Calculations on the band of the bend of CH bonded to two C and Ru (mixed with the C-C stretch of CH3 bonded to C; C-C stretch of CH2 bonded to C and Ru; the higher in wavenumber of 2 such; one mode per cell) at the reacting site after the step O-H* + Ru(EtCp)(dmpd) → O-Ru(dmpd)* + EtCpH (dmpd = 2,4-dimethylpentadienyl) on (101)-oriented alpha-cristobalite SiO₂ with 4.9 Q3 Si-OH surface sites per nm² (simulation cell of 1.6 nm²) with r²SCAN+rVV10 (remark: not checked against measurements; the product may have lower forms) yield an infrared band strength per cell for out-of-plane polarisation of 0.0 km/mol.